Calculated properties

crystal	space group	case	experiment	theory	remark	formation energy [eV/atom]
ZnMg$_{2}$Pd	P4/mmm	-	-	r²SCAN	doubtful: it includes the strain energy of another functional's geometry	-0.4
K6TaNbSe8	R3	-	-	PBEsol	-	-1.1
Mn$_{3}$Ag$_{2}$La$_{2}$O$_{10}$	I4/mmm	-	-	PBE+U	-	-2.1
InGaSb2	P3m1	-	-	PBE	-	-0.1
TiZr$_{3}$O$_{6}$Te$_{2}$	Pm	-	-	PBEsol	doubtful: it includes the strain energy of another functional's geometry	-2.6
NiNb$_{4}$P	P4/mcc	-	-	PBE	-	-0.5
Mo4S5SeTe2	P3m1	-	-	PBE+D3(BJ)	-	-0.8
AlGaAg$_{2}$S$_{4}$	Ama2	-	-	PBEsol	doubtful: it includes the strain energy of another functional's geometry	-0.5
dirhodium phosphide (Rh$_{2}$P)	Pnma	-	-	PBEsol	-	-0.7
InB$_{7}$N$_{8}$	Cm	-	-	PET-MAD-S 1.6+D3(BJ) (machine-learned potential)	-	-1.0
TaLaBa$_{2}$O$_{6}$	C2/m	-	-	PBE	-	-3.1
GeSb$_{2}$SeTe$_{3}$	R3m	-	-	optB88-vdW	doubtful: it includes the strain energy of another functional's geometry	-0.2
Rh$_{2}$ReYSi$_{2}$	Cmmm	-	-	PBE	-	-0.7
Ge$_{6}$Sn$_{2}$Se$_{7}$Te	Pm	-	-	PBEsol	-	-0.3
NiCoFeMn	P3m1	-	-	MACE-MPA-0 (machine-learned potential)	-	0.0
AlTa$_{6}$SiC$_{4}$	P$\bar{6}$m2	-	-	PW91	doubtful: it includes the strain energy of another functional's geometry	-0.6
NiFe$_{3}$As$_{4}$	Pm	-	-	rSCAN	doubtful: it includes the strain energy of another functional's geometry	-0.1
In$_{4}$AsSb$_{3}$	Amm2	-	-	PBEsol	-	-0.1
Ga$_{2}$TeSe	P6$_{3}$mc	-	-	LDA	-	-0.4
cubic LaAlO3	Pm-3m	-	La2Al2O6 (R-3c): formation enthalpy = -3588 kJ/mol (298 K)	PBEsol	-	-3.4
FeB4	Pnnm	-	-	rev-vdW-DF2	doubtful: it includes the strain energy of another functional's geometry	-0.2
CoCuSi2	Pmn21	-	-	PET-OMat-S (machine-learned potential)	doubtful: it relaxed to a cell whose proportions differ from the given one's by over 8%	-0.2
SbTaO$_{4}$	Cmmm	-	-	MACE-MPA-0+D3(BJ) (machine-learned potential)	-	-2.3
rock-salt ScN	Fm-3m	-	formation enthalpy = -285 kJ/mol (298 K)	PBEsol	-	-2.1
bismuth manganite (BiMnO$_{3}$)	P4mm	-	-	PBE	doubtful: it includes the strain energy of another functional's geometry	-1.3
Mg5Zn3Se6Te2	P1	P1 order with 50% unlike pairs	-	PBEsol	doubtful: it includes the strain energy of another functional's geometry	-0.9
NiCu2Al	F-43m	-	-	LAK	-	-0.2
Ta$_{2}$N$_{2}$PI	Pc	-	-	PBEsol	doubtful: it includes the strain energy of another functional's geometry	-0.7
AlGaSe$_{3}$	Cm	-	-	PBEsol+D3	doubtful: it includes the strain energy of another functional's geometry	-0.7
Ga3P2N	Cmc21	-	-	PBE	doubtful: it includes the strain energy of another functional's geometry	-0.4
BiCo	P6$_{3}$/mmc	-	-	PET-OMat-S (machine-learned potential)	-	0.2
MoW$_{3}$GeSi$_{7}$	I4mm	-	-	r²SCAN	doubtful: it includes the strain energy of another functional's geometry	-0.3